hexagonal MgIn2 [P-62m], (10-10)-oriented surface, film thickness 14.5 Å
functional: r²SCAN
average nearest-neighbor distance: 3.077 Å
separation of the film's two opposite outermost atomic planes: 13.18 Å
separation of the closest pair of atoms: 2.985 Å

orthorhombic Mg3Ga13 [Amm2], Zn_Ga (site 3 of 7), 1 in every 26 substituted
functional: SOGGA11
D(E) averaged from about 0.4 eV below to about 0.4 eV above EF: 0.361 states/eV per atom

Ag2CdP2S6, isolated sheet
functional: vdW-DF2
CBM depth below vacuum: 4.47 eV

triclinic BaBiSe3 [P-1], neutral Ba_i, relative to the pure elements, supercell of 30 atoms
functional: PET-OMat-S (machine-learned potential)
formation enthalpy: -1.13 eV